Calculations on the complex formed by a missing Si atom and a Mg atom occupying a Si lattice site (v_Si–Mg_Si) in 4H-SiC (space group P6_3mc) (on the quasi-cubic site of Si and the quasi-cubic site of Si, net spin 0 μB at charge 0 and 1 μB at charge -1, in a metastable form at charge -1) with HISS (remark: the same atoms are lower as another defect; the spin is unsure; may be a broken-symmetry spin state; such barriers missed their lab check, and real ones can be far lower) yield a Marcus barrier for hole capture in charge state -1 of 1.33 eV. Calculations on the complex formed by a Sn atom occupying a Hf lattice site and a C atom occupying an O lattice site (Sn_Hf–C_O) in baddeleyite-type HfO2 (on the O site with 3 Hf neighbours at a mean 2.08 Å, net spin 1 μB at charge +1 and 2 μB at charge 0) with DD-r²SCAN (remark: one charge is never the lowest (negative U); the spin is unsure; other motions may carry the capture; one vibration describes it poorly; the host also self-traps holes; from an extrapolated curve; such barriers missed their lab check, and real ones can be far lower) yield a Marcus barrier for hole capture in charge state 0 of 0.00 eV.